{"compound": "Ga2PAs", "space_group": "#156", "system": "(0001) in-plane biaxial strain of +1%", "method": "r2SCANh", "calculated Eg^dir [eV]": 1.623, "experiment": "GaP0.5As0.5 (alloy, F-43m): smallest direct gap = 2.04 eV (polycrystal, 1e+17 carriers per cm³, 300 K, electroreflectance)"}
{"compound": "SrHfIrAl", "space_group": "#216", "method": "HSE06", "calculated Eg^dir [eV]": 1.849, "mh* (harmonic average over directions) [m0]": 0.358}
{"compound": "TeSe3O12", "space_group": "#3", "method": "HSE06", "calculated Eg^dir [eV]": 2.816}
{"compound": "MgPb2SnSe4", "space_group": "C2/m", "system": "at 2 GPa", "method": "M06-HF", "calculated Eg^dir [eV]": 4.699}